At the DFT (r2SCAN) level, Mo4S3Se3Te2 [P3m1] (+1.6% biaxial strain in the (0001) plane) (remark: doubtful: the gap is so narrow that the bands may be crossed or inverted) shows a computed band gap of 0.0 eV.